N12-SX gives Pd₂ZrHf₃ [P4mm] an electronic DOS in a window of about ±0.2 eV centered on the Fermi energy of 0.483 states/eV per atom.